DFT results

triclinic Sr4AgScTe2O12 (space group P-1, #2)
functional: DFT (r2SCAN)
density: 5.81 g/cm³
energy above competing phases: -8 meV/atom
cohesive energy: 5.02 eV/atom

orthorhombic NaInGeO4 (space group Pnma, #62)
functional: DFT (r2SCAN)
volume: 13 Å³ per atom